Calculations on diamond cubic silicon [Fd-3m] with PBEsol (partly with r²SCAN force constants) + Boltzmann transport (3- and 4-phonon and isotope scattering) (remark: only informally compared with measurements) yield a lattice thermal conductivity (LTC) at T = 200 K of 237 W m⁻¹ K⁻¹, a lattice thermal conductivity (LTC) at room temperature of 131 W m⁻¹ K⁻¹, a lattice thermal conductivity (LTC) at T = 400 K of 90.0 W m⁻¹ K⁻¹ and a lattice thermal conductivity (LTC) at T = 600 K of 54.5 W m⁻¹ K⁻¹. When it is measured, the thermal conductivity is 1.48 W/(cm K) (diamond, 300 K). With transition-state theory on r²SCAN+rVV10, we obtain for MoCl5 adsorbed on a full inhibitor layer of (dimethylamino)trimethylsilane (bound by SiMe3(NMe2) + H* → SiC3H9* + C2H7N; 2.8 per nm²), less one molecule per cell, on a-SiO2 (4.1 OH/nm²) (A = 1.45 nm² per cell) (remark: not checked against measurements; one patch of a glass that a learned potential made; the slab has a lower form; with estimated vibrations) an Arrhenius activation energy of molecular desorption at 400 °C of 0.51 eV, a log10(ν_des / s⁻¹) for desorption of the intact molecule at 400 °C of 16.5, a base-10 logarithm of the rate constant for desorption of the intact molecule in s⁻¹ at 250 °C of 11.6 and a base-10 logarithm of the rate constant for desorption of the intact molecule in s⁻¹ at 400 °C of 12.7. Calculations on an adlayer of NH on Si-terminated TaSi2(10-12) (1.53 nm² cell) with RPBE//rev-vdW-DF2 (remark: not checked against measurements; the surface itself rearranges; lies above a mixture of thinner and denser layers in rev-vdW-DF2) yield an adlayer formation energy per adsorbate at 7.9/nm², with gaseous NH3 and H2 as reference states of -0.15 eV. With r²SCAN+rVV10, we obtain for one triplet O2 molecule in fluorosilicate glass (SiOF) with 7% F (modelled as Si36F8O68) (at one cell's bottleneck, in a ring of 8 Si and 8 O atoms, centred 2.46 Å from the nearest atom of the undisturbed glass, closest contact O to O 2.63 Å, at the transition state) (remark: the glass is a bond-switching model; the search can miss sites where the gas takes an electron or reacts; the top is approximate, as no saddle converged) a highest harmonic eigenfrequency of the guest with the glass immobilised of 1620 cm^-1, a 2nd highest harmonic frequency from the guest-only partial Hessian of 230 cm^-1, a 3rd highest guest harmonic frequency in the frozen-host approximation of 160 cm^-1, an ω_harm of the guest (4th highest mode, fixed host) of 90 cm^-1 and an ω_harm of the guest (5th highest mode, fixed host) of 90 cm^-1. With DFT (r2SCAN), we obtain for polar orthorhombic (Pca21) Hf0.5Zr0.5O2 with Y on 3.12% of the cation sites, Ga on 3.12% of the cation sites and compensating vacancies on 1.56% of the O sites (stress-free, one quasi-random Hf15Zr15YGaO63 cell, single domain, axis 1 the long one and 3 along the polarization as counted from fluorite) (remark: not checked against measurements) a stiffness coefficient C44 of 79 GPa, a stiffness coefficient C55 of 73 GPa and a stiffness coefficient C66 of 112 GPa. With LAK on r²SCAN geometries, we obtain for an O atom (bonded to 2 In and 1 Ga at 1.85 to 2.19 Å) (the lower in coupling of 2 such) in amorphous InGaZnO4 (defect-free, quenched sample 1) (remark: such values missed their lab check; a learned potential made the glass) a ¹⁷O NMR quadrupolar coupling parameter C_Q of 3.76 MHz. With HSE06 on r²SCAN geometries, we obtain for an H atom (neighbours Zn at 1.69 Å (which has 3 O), Zn at 1.72 Å (4 O); nearest O at 2.54 and 2.59 Å) at interstitial H (charge -1; as H on metal; nearest metals Zn at 1.7 Å, Zn at 1.7 Å, Zn at 2.6 Å, Ga at 2.6 Å and Zn at 3.4 Å) in amorphous Ga-Zn-O with Ga:Zn = 1:2 (remark: such values missed their lab check, which had only other elements; a learned potential made the glass; usually not the lowest form at this charge) a NQCC C_Q for ²H of -0.042 MHz and an asymmetry parameter of the nuclear quadrupole interaction of 0.65. With HSE06-D3(BJ)//r²SCAN+rVV10, we obtain for the ligand transfer O* + CCl4 → O-CCl3* + Cl*, which hands Cl to a top Sn atom (originally bonded to 5 O) on pristine rutile SnO2(110) (surface area of 1.29 nm² per cell) (remark: not checked against measurements; other bonds change too; sensitive to the slab's thickness; the saddle covers only part of the step; the saddle may be that of another motion) an activation energy of the reverse reaction of 3.39 eV. With HSE06 on r²SCAN geometries, we obtain for rhombohedral InGaZnO4 (R3m) with Sn substituting for 25% of the Ga (3.1×10²¹ dopants per cm³) (gallium and zinc occupying different crystal layers, neutral dopant superlattice, r2SCAN cell parameters of the undoped host, SOC excluded) (remark: not checked against measurements) a ΔEV on doping (host-core aligned) of -0.096 eV, an unfolded spectral weight of the valence band maximum of 95 %, a proportion of the VBM wavefunction residing on Sn of 0.2 %, a conduction-band shift ΔEc relative to the undoped crystal, aligned at the host cores of -0.656 eV, an unfolded spectral weight of the conduction band minimum of 96 % and a Sn character at the bottom of the conduction band of 11 %. Calculations on Sn-substituted HfO2 (monoclinic, P21/c) with a Sn cation fraction of 6.25% (on a (111) polar-phase template at +2% epitaxial strain, in its own energetically favored orientation, one Hf30Sn2O64 quasirandom configuration) with HSE06 on r²SCAN+rVV10 geometries (remark: not checked against measurements) yield a calculated VBM–CBM gap (counting any defect levels) of 5.63 eV. With PBEsol on r²SCAN geometries, we obtain for an Be atom inserted into amorphous Al2O3 (lowest-energy site per supercell, averaged over supercells) (remark: not checked against measurements; a learned potential made the glass; charge or spin leaves the guest in some cells; a charge between them is left out, as it didn't stay on the guest) a transition level (2+/0) above Ev of 3.07 eV. With B2GP-PLYP-D3(BJ)//ωB97X-D3(BJ), we obtain for the gas-phase dissociation In(C5Me5)Me → In(C5Me5) + CH3 (remark: not checked against measurements) a bond dissociation energy D_0 of 0.20 eV.